r2SCAN+rVV10 run on α-Al2O3(0001) slab with a fluorinated surface holding 10.2 F per nm², reaction AlCl2* + F* → Al vacancy + AlFCl2(g) at a top Al atom (originally bonded to 3 F and 3 O), on a reconstructed surface, cell area 1.37 nm² (remark: not checked against measurements; a state may be metastable; the starting site has a lower form; the surface has many rebuilt forms, and lower ones may exist) finished: energy to desorb the etch product = 4.75 eV
r2SCAN+rVV10 run on α-AlF3(01-12) at its fivefold site, reaction Al(acac)* + 2 F* → Al vacancy + AlF2(acac)(g) at a top Al atom (originally bonded to 5 F), 1.92 nm² cell (remark: not checked against measurements) finished: energy to desorb the etch product = 5.73 eV
r2SCAN+rVV10 run on m-HfO2(-111) fluorinated to 18.3 F per nm², reaction Hf(dmae)2* + 2 F* → Hf vacancy + HfF2(dmae)2(g) (dmae = 2-dimethylaminoethoxide) at a top Hf atom (originally bonded to already come out onto the surface, 6.3 Å from its site, and has 6 F), on a reconstructed surface, cell area 1.31 nm² (remark: not checked against measurements; includes a rearrangement of the surface; the last uptake includes an O atom's return to its site; the surface has many rebuilt forms, and lower ones may exist; the surface is metastable, as it has a lower form) finished: energy to desorb the etch product = 4.16 eV
rev-vdW-DF2//r2SCAN+rVV10 run on fluorinated monoclinic HfO2(-111), with 18.3 F per nm², reaction HfBr3* + F* → Hf vacancy + HfFBr3(g) at a top Hf atom (originally bonded to already come out onto the surface, 6.3 Å from its site, and has 6 F), in a rebuilt form of the surface, 1.31 nm² cell (remark: not checked against measurements; the surface has many rebuilt forms, and lower ones may exist; the surface is metastable, as it has a lower form) finished: energy to desorb the etch product = 2.32 eV
r2SCAN+rVV10 run on β-ZrF4(100), reaction Zr* + 4 F* → Zr vacancy + ZrF4(g) at a top Zr atom (originally bonded to 6 F), 1.54 nm² cell (remark: not checked against measurements) finished: energy to desorb the etch product = 3.45 eV
HSE06-D3(BJ)//r2SCAN+rVV10 run on bare wurtzite ZnO(10-10), reaction ZnCl2(py)2* + 2 H* (on O) → Zn vacancy holding 2 H + ZnCl2(py)2(g) (py = pyridine) at a top Zn atom (originally bonded to 3 O), 1.34 nm² cell (remark: not checked against measurements; a state may be metastable) finished: energy to desorb the etch product = 3.34 eV
HSE06-D3(BJ)//r2SCAN+rVV10 run on amorphous ZrF4, reaction Zr(CH3)2* + 2 F* → Zr vacancy + ZrF2(CH3)2(g) at a top Zr atom (originally bonded to 6 F), 1.39 nm² cell (remark: not checked against measurements; one site of one small amorphous model) finished: energy to desorb the etch product = 2.76 eV
RPBE//r2SCAN+rVV10 run on amorphous-state HfF4, reaction Hf(CO)2* + 4 F* → Hf vacancy + HfF4(CO)2(g) at a top Hf atom (originally bonded to 6 F), surface unit cell of 1.39 nm² (remark: not checked against measurements; a state may be metastable; one site of one small amorphous model) finished: energy to desorb the etch product = -0.06 eV
rev-vdW-DF2//r2SCAN+rVV10 run on fluorine-terminated bixbyite-type In2O3(111) with a F surface density of 3.4 nm⁻², reaction In(hfac)* + 2 F* → In vacancy + InF2(hfac)(g) at a top In atom (originally bonded to 3 O and 3 F), surface unit cell of 1.78 nm² (remark: not checked against measurements; a state may be metastable) finished: energy to desorb the etch product = 4.63 eV
ωB97M-V//r2SCAN+rVV10 run on NiCl2(10-14) slab with one more NiCl2 unit, reaction Ni(py)2* + 2 Cl* → NiCl2(py)2(g) (py = pyridine) at the added Ni atom (originally bonded to 4 Cl), surface unit cell of 1.44 nm² (remark: not checked against measurements; a structure isn't fully relaxed; another spin state is close in energy) finished: energy to desorb the etch product = 2.09 eV